{"formula": "Si0.5Ge0.5(100)-(2×1), with one H on each dimer atom", "case": "etch step (*Ge)2GeH2 + H(g) → (*Ge)GeH3 + *Ge• (H• breaking the Ge-Ge back bond; once the site has reacted with 1 H2), 1.22 nm² cell", "xc": "r2SCAN+rVV10", "remark": "one random arrangement of the alloy", "length of the new Ge-H bond in the product [Å]": 1.54}